First-principles data

Calculations on the transition state of the gas-phase reaction HfCp2Cl2 + SiH(OSiH3)3 → Hf(Si(OSiH3)3)Cp2Cl + HCl (singlet path; second reactant: a molecular model of a hydride; surface modeled: silica) with ωB97X-D3(BJ) yield a forming H–Cl bond length of 1.51 Å and a H–Cl Mayer bond order (forming bond) of 0.47.
With rev-vdW-DF2, we obtain for the reaction CHCN* → CH* + CN* on N/Ti-terminated TiN(100) (remark: not checked against measurements) a reaction energy E_rxn, non-interacting separate adsorbates of 1.14 eV.
With HSE06 on r2SCAN geometries, we obtain for a Zn atom (bonded to 4 O at 1.89 to 2.03 Å) in amorphous In-Zn-O with In:Zn = 1:3 (quenched structure 2, no defects) (remark: such values missed their lab check; a learned potential made the glass) a zinc-67 quadrupolar coupling C_Q of 18.4 MHz.
Calculations on a Si interstitial defect in rutile germanium oxide (under the most favourable growth conditions for the dopant, Δμ_Si = -3.61 eV relative to the elemental phase) with r2SCAN with HSE06 band edges (remark: a lower state may be missing; an unsure finite-size correction; not checked against measurements) yield a ΔE_f(q = +4) with the Fermi energy at the VBM of -5.07 eV, a ΔE_f(q = +3) with the Fermi energy at the VBM of -1.99 eV and a formation energy with the Fermi level at midgap of 2.44 eV.